First-principles data

Calculations on a freestanding (001)-oriented tetragonal ZrO2 (P42/nmc) thin film with a thickness of 6 cation layers (indexed on a 3.6 × 3.6 × 5.2 Å cell, bare) with r2SCAN+rVV10 (remark: not checked against measurements; it may have no barrier to the lower form; only metastable) yield a surface energy (mean of both faces) of 1.65 J/m², an energy relative to the bulk monoclinic (P21/c) phase of 504.2 meV per cation, an energy above the lowest structure found for this film of 9 meV per cation and a magnitude of the difference between its faces' vacuum levels of 0.00 eV.

Calculations on the reaction Rh(CH2CHCH2)3* + O* → Rh(CH2CHCH2)2* + CH2CH(CH2)O* on Rh(211) precovered with 7.9 O per nm² (1.78 nm² cell) with harmonic transition-state theory on r2SCAN+rVV10//rev-vdW-DF2 (remark: the same calculation in rev-vdW-DF2 missed its lab check on clean surfaces' barriers; the layer rearranges into a higher form than its reference, and a lower one may exist; the barrier may be far too high, as the path may not begin at the reactant's lowest pose; the surface itself rearranges; only an estimate, as no saddle converged; the slab's lower magnetic state isn't used; may be too fast, as any rise to the separated fragments isn't counted) yield a log10 of the forward rate constant in s⁻¹ (200 °C, per site at unit coverages) of -11.7, a log10 of the forward rate constant in s⁻¹ (300 °C, per site at unit coverages) of -7.2 and a log10 of the forward rate constant in s⁻¹ (400 °C, per site at unit coverages) of -4.0.

Calculations on Pca2₁ HfO2 with Si on 3.12% and Sn on 3.12% of the cation sites (stress-free, one quasi-random Hf30SiSnO64 cell, lowest unconstrained path found for polarization reversal in 32 formula units) with r2SCAN+rVV10 (remark: not checked against measurements) yield a switching barrier of 35.4 meV per formula unit.

Calculations on the reaction GaCH3* → Ga* + CH3* (decomposition of an adsorbed fragment; the group's CH3 moves to a surface Ge atom that is bonded to its site) bridging neighbouring atoms of two dimers in one row (Si and Si) on otherwise clean Si0.5Ge0.5(001)-2×1, strained to the lattice of Si (−2.0%) (2.36 nm² cell) with r2SCAN+rVV10 (remark: this method missed its lab check on barriers; one random arrangement of the alloy; the reference surface relaxed to a lower form) yield an activation barrier of 1.07 eV and a reverse barrier of 1.61 eV.

Calculations on a Ga atom (bonded to 4 O; 2.79 Å from the defect) at an O vacancy (charge 0; the missing O was bonded to 3 Ga; nearest metals Ga at 1.5 Å, In at 2.2 Å, Ga at 2.8 Å, Ga at 2.9 Å and Ga at 3.4 Å) in amorphous In-Ga oxide (In:Ga = 1:2) with LAK on r2SCAN geometries (remark: such values missed their lab check; a learned potential made the glass) yield a quadrupole coupling C_Q of ⁷¹Ga of 13.2 MHz.

Calculations on a Zn atom (bonded to 4 O; 3.55 Å from the defect) at interstitial H (charge -1; as H on metal; nearest metals In at 1.9 Å, In at 2.0 Å, In at 3.0 Å, Zn at 3.5 Å and Zn at 3.6 Å) in non-crystalline In–Ga–Zn oxide with [In]:[Ga]:[Zn] = 2:1:3 with LAK on r2SCAN geometries (remark: such values missed their lab check; a learned potential made the glass; usually not the lowest form at this charge; includes a lasting rearrangement of the glass) yield a quadrupole coupling C_Q of ⁶⁷Zn of -19.1 MHz.

With r2SCAN+rVV10, we obtain for a surface W atom (bonded to 10 W, and to 2 C and Ru of the adsorbate; level with the adsorbate-free surface's top heavy atom; one of 2 alike) beside intact adsorbed (benzene)(1,3-cyclohexadiene)ruthenium on bare (110)-oriented tungsten surface (coverage 0.88 per nm²) (remark: partly dissociated, with a bond stretched by over 18%) a shortest bond length W-W of 2.69 Å, a longest bond length W-W of 3.21 Å, a shortest bond length W-C (to the adsorbate) of 2.32 Å, a longest bond length W-C (to the adsorbate) of 2.48 Å and a bond length W-Ru (to the adsorbate) of 2.86 Å.

With r2SCAN+rVV10, we obtain for (Be, Ti) co-doped layered hexagonal GaN with 4.17% Be and 4.17% Ti on the cation sites, layers held flat (stress-free, one quasi-random Ga44Be2Ti2N48 cell) an effective coordination number of Ga of 3.5, a mean bond length of Ga of 1.933 Å, an effective coordination number of Be of 3.0, a mean bond length of Be of 1.738 Å, an effective coordination number of Ti of 3.8 and a mean bond length of Ti of 1.940 Å.

Calculations on Zr on Si's site next to a vacancy of O in alpha-quartz SiO2 in P3221 (net spin 0 μB at charge +2 and 1 μB at charge +1, in a metastable form at charge +1) with HISS (remark: it has rearranged away from the named sites; one charge is never the lowest (negative U); an unsure charge correction; this method missed its lab check) yield a transition level above valence band (+2/+1) of 5.24 eV and a transition level below conduction band (+2/+1) of 3.73 eV.

With HSE06 hybrid DFT, we obtain for the point defect Os_Al in w-AlN (charge 0, spin 1/2, about Cs symmetry, nucleus: Al with 4 N at 1.86 to 1.89 Å, 3.12 Å from the atom with the most spin, mean of 2 alike) (remark: the isotropic part lacks core polarization) a principal ²⁷Al hyperfine value (smallest in size) of -6.50 MHz, a principal ²⁷Al hyperfine value (middle in size) of -9.07 MHz and a principal ²⁷Al hyperfine value (largest in size) of -9.77 MHz.

With HSE06 hybrid DFT, we obtain for the Mg_Ga-V_P associate in zinc-blende GaP (charge -1, spin 1/2, about Cs symmetry, nucleus: P with 4 Ga at 2.36 to 2.41 Å, 2.41 Å from the atom with the most spin) (remark: the isotropic part lacks core polarization) a principal ³¹P hyperfine value (smallest in size) of 50.7 MHz, a principal ³¹P hyperfine value (middle in size) of 52.8 MHz and a principal ³¹P hyperfine value (largest in size) of 74.0 MHz.

With rev-vdW-DF2, we obtain for the reaction cyclo[CH(SiI2)CHCHCHCH]* → (Cp)* + SiI2* on Mo/Si-terminated tetragonal MoSi2(110) (remark: this method missed its lab check) an activation barrier from the adsorbed reactant of 0.88 eV.

Calculations on P hopping between interstitial positions in orthorhombic RhSi in Pnma, #62 (at rest P takes a site of Si and pushes that atom out, in the fastest direction, along [010]) with PBEsol + harmonic transition-state theory on rescaled r2SCAN geometries and vibrations (remark: not checked against measurements; the lowest interstitial has a host atom off its site, which may take a high barrier to reach; in the undisturbed crystal it would dissolve less, bind to vacancies more strongly and perhaps move faster; one saddle of the network is mostly a move of host atoms, with an assumed prefactor; one hop wasn't confirmed by a DFT saddle, so a barrier may be higher; most of the impurity would be trapped at vacancies, so a measured diffusivity would be lower; reaching this path from the most stable site may cost more) yield a log10 of the diffusivity in m²/s (100 °C) of -18.5, a log10 of the diffusivity in m²/s (400 °C) of -13.6, a log10 of the diffusivity in m²/s (800 °C) of -11.3, an activation energy of diffusion (Arrhenius slope at 400 °C) of 0.80 eV and a log10 of the diffusion prefactor D0 in m²/s (400 °C) of -7.6.

Calculations on one impact of a neutral 5 eV Cl atom on reconstructed bare β-Si3N4(0001) (incident along the normal, aimed at a point 0.1 Å from the highest Si atom, on a line that passes 0.10 Å from Si 0.6 Å below the top and 1.66 Å from N at the top, slab at 0 K, depths below the host's highest atom, negative above it) with r2SCAN molecular dynamics (remark: one trajectory, not a mean) yield a depth of the projectile (at 1.3 fs) of -3.18 Å, a depth of the projectile (at 13 fs) of -2.55 Å, a depth of the projectile (at 24.4 fs) of -1.92 Å, a depth of the projectile (at 36 fs) of -1.30 Å, a depth of the projectile (at 40.4 fs) of -1.14 Å and a depth of the projectile (at 76.9 fs) of -1.45 Å.

With r2SCAN meta-GGA, we obtain for Sn substituting for Si at the coincidence interface of Si-terminated CoSi2(111) with Ru(0001) (substituting on the most open Si site, one solute atom per 0.86 nm², matched at 7:13 surface cells, rotated by 5.2°, Ru strained by 2% and 2%) (remark: not checked against measurements; an idealized interface, with no sites tried inside the Ru) a segregation energy from a substitutional site in bulk CoSi2 (negative if bound) of -0.48 eV.

With PBEsol on HSE06 geometries, we obtain for the Ga_Hf-N_O associate in HfZrO4 in Pc, #7 (polar orthorhombic phase, Hf and Zr in alternate (001) planes, charge +1, spin 1/2, on the O site with 2 Hf and 1 Zr at a mean 2.11 Å, about C1 symmetry, nucleus: Hf with 7 O at 2.08 to 2.30 Å, 3.07 Å from the atom with the most spin) a net spin on the atom (in its Voronoi cell) of 0.010 electrons.

With r2SCAN meta-GGA, we obtain for a Ga atom (neighbours O at 1.82, 1.83, 1.85 and 1.86 Å; nearest metal Ga at 3.05 Å) in amorphous In-Ga-Zn oxide (In:Ga:Zn = 1:4:1) (defect-free, quenched sample 3) (remark: not checked against measurements; a learned potential made the glass) an initial-state Ga 1s binding-energy shift (relative to its element's mean in the defect-free film) of -0.11 eV.

With r2SCAN-D4//ωB97X-D3(BJ), we obtain for the gas-phase dissociative electron attachment e⁻ + Sc(NMe2)2(OH) → Sc(NMe2)2⁻ + OH (remark: not checked against measurements) a thermochemical threshold energy at 0 K of 4.97 eV.

With PBEsol + Kubo-Greenwood, we obtain for Mo randomly substituted for Ru in hexagonal Ru in P6_3/mmc, #194 (6.2 per 100 lattice sites, atoms at rest, averaged over directions) a residual resistivity of 7.1 μΩ cm and a residual resistivity per defect concentration of 1.1 μΩ cm per % of sites.

With r2SCAN meta-GGA, we obtain for B bound to the C vacancy in cubic ZrC in Fm-3m, #225 (B next to 6 Zr) a shortest B-Zr distance of 2.40 Å and a distance of B from the nearest ideal C site (a vacated one) of 0.00 Å.

With HSE06 hybrid DFT, we obtain for a V_O–H complex near the m-HfO2(001)/a-SiO2 interface (0.5 Å into the monoclinic HfO2 from interface 2) (remark: one site in one model; this method missed its lab check) an isotropic Si-29 hyperfine coupling of the atom with the most spin (charge state 0) of -1302.4 MHz.

With harmonic transition-state theory on r2SCAN+rVV10//rev-vdW-DF2, we obtain for the reaction Si3H8* → SiH3SiH2SiH2* + H* on Ni/Si-terminated NiSi(111) precovered with 2.6 PF3 per nm² (1.16 nm² cell) (remark: the same calculation in rev-vdW-DF2 missed its lab check on clean surfaces' barriers; any barrier to entering the layer is left out) a log10 of the reaction probability per collision from the gas (300 °C, if the layer doesn't block it) of -1.4.

Calculations on a short-circuited capacitor of tetragonal P4mm KNbO3(001) with VN(001) electrodes (17 cation planes thick, ending in KO, rock-salt VN strained to fit the film, started as one domain) with r2SCAN+rVV10 (remark: not checked against measurements) yield a lower principal strain of the electrode to fit the film (positive if tensile) of -3.1 % and a higher principal strain of the electrode to fit the film (positive if tensile) of -3.1 %.

With RPBE on r2SCAN geometries, we obtain for In on Zr's site in ZrB2 in P6/mmm (remark: not checked against measurements; may not be converged with the cell's size) a solution energy (against bulk In and bulk Zr) of 5.67 eV.

With r2SCAN + T-matrix, we obtain for the point defect Co_i in diamond cubic Si in Fd-3m, #227 (charge +1, 2 unpaired electrons) (remark: not checked against measurements; leaves out scattering by the defect's spin or reorientation) a lowest resonant phonon-scattering frequency (sharp or broad, from the scattering phase shifts) of 4.1 THz.

Calculations on an O atom (bonded to 1 In and 2 Ga; 3.67 Å from the defect) at an O vacancy holding one H (charge -1; as H on metal; the missing O was bonded to 1 In and 2 Ga; nearest metals In at 1.8 Å, Ga at 1.8 Å, Ga at 2.4 Å, Zn at 2.8 Å and In at 2.9 Å) in non-crystalline In–Ga–Zn oxide with [In]:[Ga]:[Zn] = 2:3:1 with r2SCAN meta-GGA (remark: such values missed their lab check; a learned potential made the glass; metals trap two of the electrons, and in HSE06 such forms are almost never as stable as charge +1) yield a quadrupole coupling C_Q of ¹⁷O of 4.32 MHz and a field-gradient asymmetry η of 0.49.

Calculations on AlHF2(a) → AlF2(a) + H(a) on the Pt(111) facet with harmonic transition-state theory on optB88-vdW//rev-vdW-DF2 (remark: the same calculation in rev-vdW-DF2 missed its lab check on barriers; the saddle is mainly another motion than the bond's breaking) yield a log10 of the forward rate constant in s⁻¹ (200 °C) of 12.6, a log10 of the forward rate constant in s⁻¹ (300 °C) of 12.6, a log10 of the forward rate constant in s⁻¹ (400 °C) of 12.6, a log10 of the backward rate constant in s⁻¹ (300 °C, per site at unit coverages) of -0.9 and a log10 of the reaction probability per collision from the gas (300 °C) of 0.0.

With HSE06 (relaxed in HSE06), we obtain for interstitial F in amorphous In-Zn oxide (In:Zn = 2:1) (remark: a learned potential made the glass; not checked against measurements; a lower hop is often missed; one hop doesn't show how mobile it is) a standard deviation over sites of the lowest single-hop barrier (charge -1, F moves to another place) of 0.43 eV.

Calculations on the point defect V_O in rutile (TiO2) (net spin 0 μB at charge +2 and 1 μB at charge +1) with DD-r2SCAN (remark: depends on the cell's size; the host also self-traps holes; from an extrapolated curve; such barriers missed their lab check, and real ones can be far lower) yield a Marcus capture barrier (hole capture at charge +1) of 1.70 eV.

With HSE06 hybrid DFT, we obtain for Sn on Hf's site next to Y on Hf's site in monoclinic HfO2 in P21/c (charge +1, spin 1, about C1 symmetry, nucleus: Y with 7 O at 2.20 to 2.38 Å, part of the defect, 2.25 Å from the atom with the most spin) (remark: the isotropic part lacks core polarization) a principal ⁸⁹Y hyperfine value (smallest in size) of -1.36 MHz, a principal ⁸⁹Y hyperfine value (middle in size) of -1.79 MHz and a principal ⁸⁹Y hyperfine value (largest in size) of -5.59 MHz.

Calculations on an ordered monolayer of the sulfonic acid C6H6O3S (R-SO3H → RSO3* + H*, R = phenyl, H* on a surface anion) on bare hex-La2O3(0001) (4.99 molecules per nm², 2 per cell) with BEEF-vdW on rev-vdW-DF2 geometries (remark: not checked against measurements; includes a rearrangement of the surface) yield a reaction energy per molecule (from the uncoated surface and the gas, negative if favourable) of -1.61 eV.

Calculations on an O atom (bonded to 1 Ga and 2 Zn; 3.34 Å from the defect) at an O vacancy holding one H (charge -1; as H on metal; the missing O was bonded to 1 Ga and 3 Zn; nearest metals Zn at 1.6 Å, Zn at 2.2 Å, Zn at 2.2 Å, Ga at 2.3 Å and Zn at 3.3 Å) in amorphous Ga-Zn oxide (Ga:Zn = 1:5) with r2SCAN meta-GGA (remark: not checked against measurements; a learned potential made the glass; it may ionize in a larger cell; metals trap two of the electrons, and in HSE06 such forms are almost never as stable as charge +1; without the cell's charged background, about 0.2 eV higher per unit of positive charge; with the core hole its sign may differ) yield an initial-state O 1s binding-energy shift (relative to its element's mean in the defect-free film) of -0.62 eV and an initial-state O 1s binding-energy shift (relative to the same atom without the defect) of -0.12 eV.